First-principles data

crystal; symmetry; system; method; WF [eV]
SrHfPt; No. 129; (001) facet, Sr-terminated, with Pt beneath; DFT-r2SCAN; 2.12
MgZr4C3; No. 166; (10-11) facet, Zr-terminated, with C, Zr, Zr, C and C beneath; DFT-r2SCAN; 3.16
Y6AsO12; No. 148; (21-34) facet, Y6AsO12-terminated, with Y6AsO12 beneath; DFT-r2SCAN; 5.43
Y3Ag4Sn4; No. 71; (001) facet, terminated by a half layer of Y, with 2 Ag beneath; DFT-r2SCAN; 3.63
YRhPtSi2; No. 129; (001) facet, Pt-terminated, with 2 Si beneath; DFT-r2SCAN; 4.93
Er2Mg2Ru; No. 139; (001) facet, Mg-terminated, with Er beneath; DFT-r2SCAN; 3.20
ThAu2In; No. 225; (100) facet, terminated by 2 Au, with ThIn beneath; DFT-r2SCAN; 4.46
Hf3NbAl8; No. 160; (10-11) facet, Hf-terminated, with 3 Al and Nb beneath; DFT-r2SCAN; 4.10
β1-Cu3Al; -; (111) facet, Cu-terminated, with Cu and Al beneath; DFT-r2SCAN; 4.23
Sr2Au4GaSi3; No. 115; (001) facet, Au-terminated, with GaSi beneath; DFT-r2SCAN; 4.71
C14 Laves phase Mg2Cu3Si; -; (0001) facet, terminated by a half layer of Mg, with Si beneath; DFT-r2SCAN; 4.17
MgCuP; Pnma; (100) surface, ending in Mg over Cu; DFT-r2SCAN; 2.35
TiNiGa; No. 189; (11-20) facet, terminated by 2 Ni (out of 3 Ni), with Ti beneath; DFT-r2SCAN; 4.61
Zr5S8; R-3m; (0001) surface, ending in Zr over 3 S; DFT-r2SCAN; 2.56
MgPt5As; P4/mmm; (101) surface, ending in half a plane of Pt over Pt and Pt; DFT-r2SCAN; 4.90
TlBi2; No. 191; (0001) facet, terminated by 2 Bi, with Tl beneath; r2SCAN+rVV10; 3.92
La5Pt2; C2/c; (100) surface, ending in La over Pt; DFT-r2SCAN; 2.53
TiNb5Ir2; No. 115; (100) facet, TiNbIr-terminated, with Nb beneath; DFT-r2SCAN; 4.34
Ba2Ca3Mg2; No. 65; (001) facet, terminated by a half layer of CaMg2, with Ba2Ca2 beneath; DFT-r2SCAN; 2.93
La4Pd3Ga; Pmm2; (010) surface, ending in La2PdGa over La2Pd2; DFT-r2SCAN; 3.11
Ba3Mg2As4; C2/m; (010) surface, ending in Ba3Mg2As4 over Ba3Mg2As4; r2SCAN+rVV10; 3.10
MgAu2Ga; No. 194; (10-12) facet, terminated by 2 Au, with MgAu beneath; DFT-r2SCAN; 4.59
ScHfCoIr; No. 216; (100) facet, CoIr-terminated, with ScHf beneath; DFT-r2SCAN; 4.32
NbPd2; No. 71; (001) facet, Pd-terminated, with Nb beneath; DFT-r2SCAN; 4.74